Simulation summary

Task: estimate the PBEsol result for the [1-12]-oriented step edge on the (110) face of Rh (Fm-3m) (10-fold coordinated Rh atom (neighbors within 3.20 Å) on the stepped (5 3 -1) surface with 4.4 Å wide terraces and unreconstructed single-layer steps).
Answer: displacement Δz from the ideal bulk site along the outward normal of the vicinal surface 0.02 angstrom, mean signed deviation of bond lengths from their bulk values -0.4 % and ε<sub>d</sub> − E<sub>F</sub> (occupied states only) -2.74 eV

Task: estimate the r2SCAN result for the (1 1 0) surface plane of BaZrO<sub>3</sub> (Pm-3m) (cubic perovskite structure, 17.8 Å slab, relaxed in the 1×1 cell, a cut that shares one atomic plane's atoms between the two sides, with O outermost on both sides, for the Zr atom 1.08 Å below the outermost atom).
Answer: out-of-plane displacement Δz from the bulk site (positive outward) -0.05 angstrom, in-plane displacement from the bulk position 0.19 angstrom, QTAIM atomic charge 2.51 e and minimum Zr-O distance 1.92 angstrom

Task: estimate the PBEsol result for the close-packed ledges of alternating A and B character on the (0001) surface plane of Ti (P6<sub>3</sub>/mmc) (stepped (01-14) surface, unreconstructed, one-layer-high steps alternating between two types, terraces 5.0 Å wide, Ti coordinated 9-fold within 3.41 Å).
Answer: displacement Δz from the ideal bulk site along the outward normal of the vicinal surface 0.04 angstrom, mean signed deviation of bond lengths from their bulk values -0.8 % and ε<sub>d</sub> − E<sub>F</sub> (occupied states only) -1.08 eV

Q: What does PBEsol give for the close-packed ledges of alternating A and B character on the (0001) surface plane of Co (P6<sub>3</sub>/mmc) (mean for Co atoms coordinated by 7 atoms within 2.92 Å, non-reconstructed (0 1 -1 10) vicinal with terraces of width 10.6 Å, averaged over the alternating pair of single-height steps)?
A: The displacement Δz from the ideal bulk site along the outward normal of the vicinal surface is -0.11 angstrom, the mean signed deviation of bond lengths from their bulk values is -1.9 %, the ε<sub>d</sub> − E<sub>F</sub> (occupied states only) is -1.99 eV and the local magnetic moment is 1.80 μB.

Task: estimate the PBEsol result for the close-packed ledge of type A, with a fourfold microfacet, on (111)-oriented surfaces of Pt (Fm-3m) (vicinal (223), 11.2 Å terraces, step height 1 ML, no reconstruction, avg. over Pt sites with CN = 9 for r<sub>cut</sub> = 3.32 Å).
Answer: displacement Δz from the ideal bulk site along the outward normal of the vicinal surface 0.00 angstrom, mean signed deviation of bond lengths from their bulk values -0.6 % and ε<sub>d</sub> − E<sub>F</sub> (occupied states only) -2.80 eV

Task: estimate the r2SCAN result for the (10-11) surface plane of TaN (P-6m2) (structure type: WC, slab: 17.2 Å, cell: 1×1 (relaxed), plane spacing at cut: 1.59 Å, terminations: Ta and N (opposite sides), face: Ta-terminated, site: outermost Ta) (remark: r2SCAN probably overstates the clean faces' magnetism).
Answer: out-of-plane displacement Δz from the bulk site (positive outward) -0.06 angstrom, in-plane displacement from the bulk position 0.01 angstrom, QTAIM atomic charge 1.34 e, minimum Ta-N distance 2.143 angstrom and local magnetic moment 0.40 μB

Q: What does PBEsol give for a kink in the A-type step on the (111) surface of Al (Fm-3m) (unreconstructed vicinal (15 13 23) surface, kink spacing 12.8 Å, terrace width 9.3 Å, averaged over Al atoms with coordination number 7 (cutoff 3.41 Å))?
A: The displacement Δz from the ideal bulk site along the outward normal of the vicinal surface is -0.05 angstrom and the mean signed deviation of bond lengths from their bulk values is -1.2 %.

Task: estimate the r2SCAN result for the (0 0 1) surface plane of PtSi (Pnma) (MnP structure type, b < a < c setting, 17.9 Å thick slab, 1×1 relaxation cell, cut across an interplanar spacing of 0.98 Å, both faces Si-terminated, for the topmost Si atom) (remark: in r2SCAN the structure is unstable, or nearly so, even before it's strained).
Answer: out-of-plane displacement Δz from the bulk site (positive outward) 0.03 angstrom, in-plane displacement from the bulk position 0.07 angstrom, QTAIM atomic charge 0.78 e and minimum Si-Pt distance 2.435 angstrom

Task: estimate the PBEsol result for a kink in a step parallel to the [-111] direction on the (211) facet of Mo (Im-3m) (unreconstructed kinked (15 7 10) surface with 11.6 Å terraces and a kink every 8.1 Å, mean over Mo sites with CN = 12 (r<sub>cut</sub> = 3.25 Å)).
Answer: displacement Δz from the ideal bulk site along the outward normal of the vicinal surface 0.03 angstrom, mean signed deviation of bond lengths from their bulk values -0.9 % and ε<sub>d</sub> − E<sub>F</sub> (occupied states only) -2.59 eV

Q: What does r2SCAN give for the (1 0 0) surface plane of ScN (Fm-3m) (15.7 Å thick slab, relaxed (1×1) surface cell, cleaved between planes 2.25 Å apart, both surfaces terminated by Sc and N, N atom 2.18 Å below the topmost atom)?
A: The out-of-plane displacement Δz from the bulk site (positive outward) is 0.01 angstrom, the in-plane displacement from the bulk position is 0.00 angstrom, the QTAIM atomic charge is -1.86 e and the minimum N-Sc distance is 2.178 angstrom.

Q: What does r2SCAN give for the (10-11) surface plane of SiO<sub>2</sub> (P3<sub>1</sub>21) (α-quartz structure, 16.7 Å slab, relaxed in the 1×1 cell, a corrugated cut whose sides interlock by 0.76 Å, with O outermost on both sides, for the O atom 0.86 Å below the outermost atom) (remark: the slab may have begun to change phase, so it may depend on the thickness; the indices depend on the axes' setting, which may be turned 180° about c from the usual one)?
A: The out-of-plane displacement Δz from the bulk site (positive outward) is -0.12 angstrom, the in-plane displacement from the bulk position is 0.25 angstrom, the QTAIM atomic charge is -1.63 e and the minimum O-Si distance is 1.61 angstrom.

Task: estimate the PBEsol result for the A step (close-packed, with a square microfacet) on the Ti-ended (111) surface of TiN (Fm-3m) (unreconstructed, one layer high, from the vicinal (112) surface with terraces 6.9 Å wide, lowest-energy edge termination in PBEsol at midway chemical potentials, whose least coordinated atom is N with 3 neighbours, with 1.3 more N atoms per period than the crystal and its terraces would have, for the Ti atom with 5 neighbours within 2.53 Å).
Answer: displacement Δz from the ideal bulk site along the outward normal of the vicinal surface 0.05 angstrom, mean signed deviation of bond lengths from their bulk values -2.2 % and ε<sub>d</sub> − E<sub>F</sub> (occupied states only) -3.38 eV

Q: What does r2SCAN give for the (10-10) surface plane of Ti<sub>2</sub>AlN (P6<sub>3</sub>/mmc) (MAX-phase structure, 15.5 Å slab, relaxed in the 1×1 cell, a corrugated cut whose sides interlock by 0.86 Å, with Al outermost on both sides, for the Al atom 2.45 Å below the outermost atom)?
A: The out-of-plane displacement Δz from the bulk site (positive outward) is -0.08 angstrom, the in-plane displacement from the bulk position is 0.00 angstrom, the QTAIM atomic charge is -0.63 e and the minimum Al-Ti distance is 2.793 angstrom.

Task: estimate the r2SCAN result for the (1 0 1) surface plane of ZrAl<sub>3</sub> (I4/mmm) (D023 structure, 15.6 Å slab, relaxed in the 1×1 cell, cut between atomic planes 0.49 Å apart, with Al outermost on both sides, on one of the slab's two faces, for the outermost Al atom).
Answer: outward displacement relative to the bulk-terminated position, lower of 2 distinct values -0.12 angstrom, Δz relative to the bulk site, outward positive, highest of 2 distinct values 0.04 angstrom, lateral displacement from the bulk site, lower of 2 distinct values 0.24 angstrom, in-plane displacement from the bulk position, larger of its 2 distinct values 0.71 angstrom, QTAIM charge (lower of the 2 different values it takes) -0.43 e and q<sub>Bader</sub> (higher of 2 distinct values) -0.13 e

Q: What does r2SCAN give for the (1 1 1) surface plane of BAs (F-43m) (As termination, B site 0.60 Å deeper than the outermost atom, 19.3 Å slab with B-terminated back face, cleaved at a 2.07 Å interplanar gap, geometry optimized with 1×1 periodicity) (remark: may depend on the slab's thickness)?
A: The out-of-plane displacement Δz from the bulk site (positive outward) is 0.02 angstrom, the in-plane displacement from the bulk position is 0.00 angstrom, the QTAIM atomic charge is 0.16 e, the minimum B-As distance is 2.044 angstrom and the local magnetic moment is 0.00 μB.

Q: What does r2SCAN give for the (1 0 0) surface plane of Mo<sub>2</sub>C (Pbcn) (ζ-Fe2N-type structure, axes a < c < b, 18.9 Å slab, relaxed in the 1×1 cell, a cut that shares one atomic plane's atoms between the two sides, with C outermost on both sides, for the Mo atom 1.01 Å below the outermost atom)?
A: The out-of-plane displacement Δz from the bulk site (positive outward) is -0.14 angstrom, the in-plane displacement from the bulk position is 0.17 angstrom, the QTAIM atomic charge is 0.55 e and the minimum Mo-C distance is 2.032 angstrom.

Task: estimate the r2SCAN result for the (0 1 0) surface plane of Cu<sub>3</sub>Sn (Pmmn) (D0a structure, axes b < c < a, 17.1 Å slab, relaxed in the 1×1 cell, cut between atomic planes 2.14 Å apart, with Cu and Sn outermost on both sides, for the outermost Sn atom).
Answer: out-of-plane displacement Δz from the bulk site (positive outward) 0.27 angstrom, in-plane displacement from the bulk position 0.02 angstrom, QTAIM atomic charge 0.14 e and minimum Sn-Cu distance 2.744 angstrom

Task: estimate the r2SCAN result for the (1 0 1) surface plane of TiAl<sub>3</sub> (I4/mmm) (D022, 1×1 relaxed slab of 17.4 Å, cleavage between layers separated by 0.87 Å, both surfaces terminated by Al, values for a single face, Al site lying 0.71 Å under the outermost atom) (remark: r2SCAN probably overstates the clean faces' magnetism).
Answer: out-of-plane displacement Δz from the bulk site (positive outward) 0.01 angstrom, in-plane displacement from the bulk position 0.11 angstrom, QTAIM atomic charge -0.15 e, minimum Al-Al distance 2.629 angstrom and local magnetic moment 0.00 μB

Q: What does r2SCAN give for the (0 0 1) surface plane of RuO<sub>2</sub> (P4<sub>2</sub>/mnm) (rutile-type structure, 15.5 Å slab, relaxed in the 1×1 cell, cut between atomic planes 1.55 Å apart, with Ru and O outermost on both sides, for the outermost O atom)?
A: The out-of-plane displacement Δz from the bulk site (positive outward) is -0.08 angstrom, the in-plane displacement from the bulk position is 0.11 angstrom, the QTAIM atomic charge is -0.87 e and the minimum O-Ru distance is 1.826 angstrom.

Q: What does r2SCAN give for the (110) surface of BeTe (F-43m) (20.0 Å slab, relaxed in the 1×1 cell, cut between atomic planes 2.00 Å apart, with Be and Te outermost on both sides, for the outermost Te atom)?
A: The out-of-plane displacement Δz from the bulk site (positive outward) is 0.15 angstrom, the in-plane displacement from the bulk position is 0.09 angstrom, the QTAIM atomic charge is -1.49 e and the minimum Te-Be distance is 2.378 angstrom.

Q: What does PBEsol give for the step along [1-10] on the (110) surface of MoSi2 (C11b structure, unreconstructed, one layer high, from the vicinal (3 3 -2) surface with terraces 11.7 Å wide, third lowest-energy edge termination in PBEsol at midway chemical potentials, whose least coordinated atom is Mo with 5 neighbours, with 1 fewer Si atom per period than the crystal and its terraces would have, for the Mo atom with 9 neighbours within 3.13 Å)?
A: The displacement Δz from the ideal bulk site along the outward normal of the vicinal surface is -0.05 angstrom, the mean signed deviation of bond lengths from their bulk values is -0.6 % and the ε<sub>d</sub> − E<sub>F</sub> (occupied states only) is -2.55 eV.